[DFT (r2SCAN)] Pm6BiO12 [R-3]: atomic volume = 15.3 Å^3/atom
[DD-r2SCANH with spin-orbit coupling] tetragonal Ba3ZnON2 [#123]: theoretical electronic band gap = 1.62 eV
[hybrid DFT (HSE06)] monoclinic K3BS3 [#14]: net magnetic moment μ = 0.00 μB per atom
[r2SCAN+rVV10] monoclinic Sb4Se3S3 [#11]: B0 = 27 GPa
[DFT (r2SCAN)] monoclinic Pb2WO5(11-1) surface [#12]: VBM depth below vacuum = 5.73 eV
[r2SCANh] monoclinic BiO2 [#15]: theoretical direct gap Eg^dir = 2.50 eV, theoretical band gap including spin-orbit coupling = 2.41 eV, ρ = 9.43 g/cm³, E_hull (compound itself excluded from the hull) = 2 meV atom⁻¹; vs measured: optical gap = 2.0 eV (monoclinic, powder, UV-Vis diffuse reflectance)
[MPB, on r2SCAN with the gap of G0W0@r2SCAN] cubic Mg2Si [#225], gap: G0W0 (remark: the shortest wavelength that was tried): minimum wavelength for anomalous GVD in a waveguide = 1780 nm
[DFT (r2SCAN)] orthorhombic RbAgHfSe3 [#63]: atomic volume = 26.7 Å^3/atom
[r2SCAN+U] triclinic CaMg4O2(AsO4)2 [#2], no spin: E_f = -2.43 eV atom⁻¹
[DFT (r2SCAN)] orthorhombic Cs2ZrO3 [#63]: largest principal value of the r2SCAN BTE lattice thermal conductivity tensor at 300 K = 3.34 W/mK
[DFT (r2SCAN)] hexagonal Fe3InSi2(21-30) surface [#191]: surface formation energy = 1.66 J m-2
[DFT (r2SCAN)] orthorhombic Y3As2Se [#71]: electron–phonon coupling constant times mean square phonon energy (r2SCAN, including any spin–orbit correction) = 87 meV², logarithmic average phonon frequency ω_log in r2SCAN, including any spin-orbit correction = 18.6 meV
[DFT (r2SCAN)] rhombohedral Mg2Ni3Si [#166]: shear elastic modulus = 83 GPa, elastic modulus (E) = 208 GPa
[AMSET without the carriers' screening of phonons (r2SCAN's bands fitted to HSE06's, with spin-orbit coupling)] orthorhombic BaSiN2 [#64]: POP share of the total hole scattering rate at 600 K (pure crystal) = 97 %, p-type power factor anisotropy at 600 K (AMSET, best-axis peak over worst-axis value at the same doping) = 11.6, p-type PF_max (AMSET, best axis, 600 K) = 9.9 μW/(cm K²), electrical conductivity σ computed with AMSET for 10¹⁹ cm⁻³ hole doping at 600 K = 4 S/cm, hole mobility at p = 10¹⁹ cm⁻³ and 600 K (AMSET) = 3 cm² V⁻¹ s⁻¹
[DFT (r2SCAN)] HfZrNiP [P21/m]: ρ = 9.09 g/cm³, E_hull (compound itself excluded from the hull) = -12 meV atom⁻¹, electronic density of states at the Fermi level N(EF) = 0.45 per eV per atom
[DFT (r2SCAN)] hexagonal PrVGe3 [#194] (remark: 4f moments left out): highest magnetic moment on any atom = 1.55 μB, net magnetization = 0.00 T, spin polarization ratio at the Fermi energy (absolute value) = 0.00 %, energy gain of the FM state over the most stable alternative spin configuration = -141 meV per magnetic atom
[DFT (r2SCAN)] monoclinic Ag2ZnSiSe2S2 [#5]: B0 = 62 GPa
[Boltzmann equation in r2SCAN] monoclinic Mg2Si2SbP3 [#5]: relative coherence contribution to the lattice thermal conductivity at 300 K (BTE, r2SCAN) = 0.75 %, ratio of κL in the most conductive direction to that in the least conductive at 300 K (Boltzmann transport, r²SCAN) = 1.22, lowest principal lattice thermal conductivity at 300 K from the phonon Boltzmann equation with r2SCAN force constants = 11.97 W/mK, average frequency-normalised phonon linewidth at 300 K (Boltzmann transport, r2SCAN) = 0.76 %, κl,avg (300 K, phonon BTE, r2SCAN) = 13.14 W/mK, mean phonon thermal conductivity κph at 300 K and 20 nm grain size calculated with the r2SCAN functional = 3.03 W/mK
[DFT (r2SCAN)] triclinic GaS2 [#2]: B0 = 18 GPa
[DFT (r2SCAN)] orthorhombic Ti5B6 [#65]: electron–phonon coupling constant times mean square phonon energy (r2SCAN, including any spin–orbit correction) = 578 meV², logarithmic average phonon frequency ω_log in r2SCAN, including any spin-orbit correction = 41.7 meV
[hybrid DFT (HSE06)] tetragonal Cu6ZnFe2Sn3S12 [#82], temperature: 300: 4-phonon scattering normalised by total scattering for heat-transporting modes at 300 K (phonon Boltzmann equation, HSE06 hybrid DFT) = 17.2 %, Λ50 at 300 K (phonon BTE, HSE06) = 184.4 nm
[r2SCANh] orthorhombic MgTe2O5 [#60]: high-frequency dielectric constant ε∞ = 3.95, wavenumber of the lowest optical phonon at the Γ point = 41 cm⁻¹, highest Γ-point phonon frequency including LO–TO splitting = 833 cm⁻¹
[r2SCAN+rVV10] shandite Rh3Sn2S2 (remark: the magnetic order is undecided): net magnetic moment μ = 0.07 μB per atom
[hybrid DFT (HSE06)] Sr2GdRuO6 [P21/c]: Λ50 at 300 K (phonon BTE, HSE06) = 21.4 nm, 4-phonon scattering normalised by total scattering for heat-transporting modes at 300 K (phonon Boltzmann equation, HSE06 hybrid DFT) = 10.1 %